Computed values

| Crystal | Symmetry | Case | Method | Remark | Result |
|---|---|---|---|---|---|
| PdPt5 | P-3m1 | (0001) face | r2SCAN meta-GGA | - | work function φ 5.2 eV |
| La4Y2O9 | C2/m | - | r2SCAN meta-GGA | - | V/N 16 Å^3/atom |
| TbGeSe3 | P21/c | - | r2SCAN+D4 | - | formation enthalpy -1.2 eV per atom |
| Nd4O5Te | P-3m1 | - | HSE06 hybrid DFT | 4f levels left out | calculated band-gap energy 1.6 eV |